Simulation summary

Pd$_{3}$Pt$_{2}$Bi$_{2}$ (No. 12) | DFT-r2SCAN | plasma energy 4.54 eV | Fermi velocity v$_{F}$ (rms) 5.07 ×10⁵ m/s | interconnect figure of merit ρλ 12.9 ×10⁻¹⁶ Ω m² | smallest intraband plasma frequency 3.76 eV | plasma frequency along the direction where it is highest 4.90 eV | product of resistivity and electron mean free path along the most favourable axis 11.3 ×10⁻¹⁶ Ω m²